crystal & space group & system & method & result \\
\hline
Ta3V2Mo3 & Immm & (010) surface, 9.0 Å film & r²SCAN+SOC & density of states within about 0.2 eV of the Fermi level 0.885 states/eV per atom \\
YSI & Pmmn & atomically thin sheet, 1 layer & r²SCAN+D3(BJ) & ionization potential 6.94 eV \\
Mo₈Ru & I4/mmm & - & r2SCAN & volume 15.5 Å³/atom \\
Ti₃Nb₃GeSi₂(101̄0) surface & P6̄2m & 11.8 Å film & r²SCAN+D3(BJ) & density of states within about 0.2 eV of the Fermi level 0.806 states/eV per atom \\